DFT results

RPBE//r2SCAN+rVV10 run on H-terminated Ge(110) (one H per top Ge atom) with 0.7 HCl per nm² adsorbed, surface unit cell of 1.36 nm² (remark: a rebuilt layer, which a real surface needn't reach; r2SCAN+rVV10 missed its lab check on level shifts) finished: vacuum level shift relative to the unmodified surface, referenced to the electrostatic potential deep in the slab = 0.25 eV